{"compound": "V8Re", "space_group": "I4/mmm", "method": "r2SCAN meta-GGA", "V/N [Å³ per atom]": 13}
{"compound": "Ni3HfSi4", "space_group": "#6", "method": "r2SCAN-L", "V/N [Å³ per atom]": 14}
{"compound": "Sn2TiS6", "space_group": "#162", "method": "r2SCAN+rVV10", "V/N [Å³ per atom]": 22}
{"compound": "Zn2Pd3AgCa4", "space_group": "#5", "method": "SG4", "V/N [Å³ per atom]": 21}